Calculated properties

GGA-PBEsol predicts that BrKO3 (R3m, #160) has a conduction-band effective mass of 0.65 m_0.